DFT results

Calculations on a carbon–chlorine defect pair (C_O–Cl_O) in monoclinic ZrO2 (charge 0, spin 1/2, on the O site with 4 Zr at a mean 2.21 Å and the O site with 3 Zr at a mean 2.09 Å, about C1 symmetry, nucleus: Zr with 6 O at 2.07 to 2.36 Å and 1 C at 2.21 Å, 2.21 Å from the atom with the most spin) with hybrid DFT (HSE06) (remark: this charge is never the stable one; the isotropic part is numerically unsure by about 3 MHz; the isotropic part lacks core polarization) yield a principal ⁹¹Zr hyperfine value (smallest in size) of -92.9 MHz, a principal ⁹¹Zr hyperfine value (middle in size) of -93.0 MHz and a principal ⁹¹Zr hyperfine value (largest in size) of -146 MHz.